Simulation summary

Task: estimate the r2SCAN result for an O atom (bonded to 3 In; 2.94 Å from the defect) at an O vacancy (charge 0; the missing O was bonded to 3 In and 1 Zn; nearest metals Zn at 1.7 Å, In at 1.8 Å, In at 2.6 Å, In at 3.1 Å and In at 3.3 Å) in amorphous InGaZnO4 (cooled at 3 K/ps) (remark: not checked against measurements; a learned potential made the glass; with the core hole its sign may differ).
Answer: initial-state contribution to the O 1s binding energy shift from the average over O atoms in the defect-free film -0.58 eV and change in the atom's initial-state O 1s binding energy on introducing the defect -0.06 eV